First-principles data

Within r2SCAN molecular dynamics, the Ga recoil in GaN in P6<sub>3</sub>mc, no. 186 (wurtzite structure, bonded to 4 N, 192-atom cell at 0 K, kicked about 3° off [000-1], 69° from pointing at a bonded neighbour, on a line that passes 0.2 Å from the N atom 3.2 Å ahead, one trajectory after a recoil of 51.4 eV) is found to have a distance of the struck atom from its site (at 650.73 fs) of 0.33 Å.
The Al recoil in AlAs in F-43m, no. 216 (bonded to 4 As, 144-atom cell at 0 K, kicked along [-1 0.15 0.55], 46° from pointing at a bonded neighbour, on a line that passes 1.1 Å from the As atom 4.6 Å ahead, one trajectory after a recoil of 29.7 eV) was studied in r2SCAN molecular dynamics, where its distance of the struck atom from its site (at 405.86 fs) equals 5.37 Å and its distance of the struck atom from its site (at 609.39 fs) equals 5.35 Å.
Within r2SCAN molecular dynamics, the Al recoil in AlSb in F-43m, no. 216 (bonded to 4 Sb, 144-atom cell at 0 K, kicked along [-1 1 0.2], 43° from pointing at a bonded neighbour, on a line that passes 0.6 Å from the Al atom 4.3 Å ahead, one trajectory after a recoil of 9.95 eV) is found to have a distance of the struck atom from its site (at 36.41 fs) of 2.44 Å, a distance of the struck atom from its site (at 54.12 fs) of 3.37 Å, a distance of the struck atom from its site (at 82.91 fs) of 4.41 Å, a distance of the struck atom from its site (at 122.26 fs) of 5.65 Å, a distance of the struck atom from its site (at 179.82 fs) of 5.23 Å and a distance of the struck atom from its site (at 272.34 fs) of 4.56 Å.